[r2SCAN+rVV10] orthorhombic Ge (space group P222, #16): net spin moment = 0.0 μ_B/atom
[DFT (r2SCAN)] Ba4Hf3O10 (space group I4/mmm): modulus of rigidity = 82 GPa, tensile modulus = 206 GPa
[r2SCAN+rVV10] monoclinic BaAg2SiSeS3 (space group Cm, #8): ΔEf = -1.0 eV/atom
[DFT (r2SCAN)] orthorhombic Cu2NiIn (space group Cmcm, #63): mass density = 9.36 g/cc, formation energy ΔEcp relative to the most competing phases = 70 meV/atom, cohesive energy = 3.75 eV/atom, D(EF) = 0.40 per eV per atom